Simulation summary

Compound, Case, Method, Remark, "−E_form per atom of the adsorbed cluster, relative to isolated adatoms (positive = stable) [eV]", E_(N−1) + E1 − EN (adsorbed clusters and isolated adatom) [eV], ΔE per atom relative to bulk metal [eV], Eb/n relative to isolated gas-phase atoms (positive = bound) [eV], Binding energy relative to separate adsorbed clusters of 2 and 2 atoms (positive if bound) [eV]
supported Cu_4 cluster on bare TiN(100), "lowest-energy isomer identified, without surface reaction", DFT-PBEsol, the same calculation in r2SCAN+rVV10 missed its lab check, 0.89, 1.42, 1.26, 2.82, 1.23